First-principles data

| Formula | Space group | Case | Functional | Remark | Defect formation enthalpy ΔH_f [eV] |
|---|---|---|---|---|---|
| Mg6La2Si3 | P31m | neutral La vacancy, 66-atom cell, from the pure elements | r²SCAN | - | 3.80 |
| B2 CaPd | - | neutral interstitial nitrogen atom, Ca-rich case, periodic cell with 32 atoms | WC | doubtful: it includes the strain energy of another functional's geometry | -0.83 |
| HfNb₂IrO₈ | #65 | neutral interstitial oxygen, pure-element reservoirs, 24-atom supercell | optB88-vdW | doubtful: it includes the strain energy of another functional's geometry | -0.50 |
| TaWN | #157 | neutral nitrogen vacancy (site 1 of 2), pure-element reservoirs, 27-atom supercell | PET-OMAD-S (machine-learned potential) | - | 1.84 |
| Sc₄Sb₂PS | #10 | neutral antimony-on-sulfur antisite defect, pure-element reservoirs, 32-atom supercell | PET-OMAD-S (machine-learned potential) | - | 2.49 |
| La₂HfZrO₇ | #74 | neutral lanthanum vacancy (site 2 of 2), pure-element reservoirs, 44-atom supercell | r²SCAN | - | 14.54 |
| Ge₃Si₂C₃ | #42 | neutral carbon-on-germanium antisite defect (next to 2 Ge and 2 Si), pure-element reservoirs, 40-atom supercell | GGA-PBEsol | - | -0.98 |
| LiCu₃MnSe₄ | #215 | neutral lithium vacancy, pure-element reservoirs, 36-atom supercell | GGA-PBEsol | - | 1.50 |
| ordered AlP₀.₂Sb₀.₈ | #82 | neutral antimony-on-phosphorus antisite defect, pure-element reservoirs, 40-atom supercell | vdW-DF-cx | doubtful: it includes the strain energy of another functional's geometry | 1.01 |
| InAuNiSn | #156 | neutral tin vacancy (site 3 of 3), pure-element reservoirs, 36-atom supercell | GGA-PBEsol | doubtful | 2.31 |
| InGa₆Sb₇ | #1 | neutral gallium vacancy (site 1 of 6), pure-element reservoirs, 28-atom supercell | r²SCAN+D4 | doubtful | 2.32 |
| Sr₂Ag₃AlSn₄ | #115 | neutral aluminum-on-tin antisite defect (site 3 of 3), pure-element reservoirs, 30-atom supercell | PET-OMat-S (machine-learned potential) | - | 0.27 |
| Ag₃VF₈ | #21 | neutral silver vacancy (2-fold site), pure-element reservoirs, 36-atom supercell | LDA | doubtful: it includes the strain energy of another functional's geometry | 0.53 |
| InGaAl₂N₄ | #6 | neutral aluminum vacancy (site 3 of 4), pure-element reservoirs, 32-atom supercell | r²SCAN | doubtful: the cell, or its vacuum, may be too small for this result | 8.96 |
| SrPb3Te4 | Cmmm | neutral Te vacancy (next to 5 Pb and 1 Sr), 32-atom cell, from the pure elements | PET-OMat-S (machine-learned potential) | - | 2.18 |
| ScZrRu₂ | #225 | neutral ruthenium-on-zirconium antisite defect, pure-element reservoirs, 32-atom supercell | GGA-PBEsol | - | 2.48 |
| La₂CuZn₄Al₃ | #115 | neutral aluminum-on-lanthanum antisite defect, pure-element reservoirs, 30-atom supercell | SG4 | doubtful: it includes the strain energy of another functional's geometry | 3.48 |
| V₅W₁₁ | #123 | neutral tungsten vacancy (site 3 of 4), W-rich case, periodic cell with 32 atoms | r²SCAN | - | 4.45 |
| FeCo₂Ga₄ | #139 | neutral cobalt-on-iron antisite defect, pure-element reservoirs, 28-atom supercell | PET-OMat-S (machine-learned potential) | - | -0.25 |
| Y₈GeAs₃Te₃ | #166 | neutral interstitial carbon atom, pure-element reservoirs, 30-atom supercell | GGA-PBEsol | - | -0.22 |
| Ca8Sb5Te | I-4 | neutral Sb vacancy (site 2 of 2), 28-atom cell, from the pure elements | r²SCAN | - | 1.78 |
| Sr2AgCu3P4 | P-4m2 | neutral Ag interstitial, 30-atom cell, from the pure elements | MACE-MPA-0 (machine-learned potential) | - | 1.68 |
| AuSbTe2 | Cmmm | neutral Te-on-Sb antisite, 32-atom cell, from the pure elements | rev-vdW-DF2 | - | -0.09 |
| HfNbPtS₆ | #156 | neutral platinum-on-sulfur antisite defect (site 6 of 6), pure-element reservoirs, 36-atom supercell | r²SCAN+rVV10 | - | 2.43 |